NaTaN2 (space group R-3m, #166); LDA (remark: doubtful: it includes the strain energy of another functional's geometry); formation energy from the elements: -1.26 eV atom⁻¹
MoRu2 (space group Fd-3m, #227); RPBE (remark: doubtful: it includes the strain energy of another functional's geometry); formation energy from the elements: 0.31 eV atom⁻¹
Ti2AlRuO6 (space group R3, #146); rSCAN (remark: doubtful: it includes the strain energy of another functional's geometry); formation energy from the elements: -2.74 eV atom⁻¹
CaSrHf2O6 (space group Amm2, #38); revPBE (remark: doubtful: it includes the strain energy of another functional's geometry); formation energy from the elements: -3.11 eV atom⁻¹
Ga2AlN3 (space group Cm, #8); SCAN (remark: doubtful: it includes the strain energy of another functional's geometry); formation energy from the elements: -0.91 eV atom⁻¹
AuAlBr4 (space group Cmmm); r2SCAN+D3(BJ) (remark: doubtful: it includes the strain energy of another functional's geometry); formation energy from the elements: -0.87 eV atom⁻¹
BaPbFeBiO6 (space group F-43m, #216), magnetic ordering: ferromagnetic; PBE (remark: doubtful: it includes the strain energy of another functional's geometry); formation energy from the elements: -1.43 eV atom⁻¹
ordered In0.75Al0.25 (space group I4/mmm, #139); PBEsol; formation energy from the elements: 0.10 eV atom⁻¹
HfZrGe2O8 (space group Pmm2, #25); SevenNet-l3i5 (machine-learned potential); formation energy from the elements: -2.16 eV atom⁻¹
C54 RuAl2; PET-OMat-S (machine-learned potential); formation energy from the elements: -0.66 eV atom⁻¹
TaCrAlC (space group P63mc, #186); LDA (remark: doubtful: it includes the strain energy of another functional's geometry); formation energy from the elements: -0.34 eV atom⁻¹
NbW2Si6 (space group C222, #21); r2SCAN (remark: doubtful: it includes the strain energy of another functional's geometry); formation energy from the elements: -0.34 eV atom⁻¹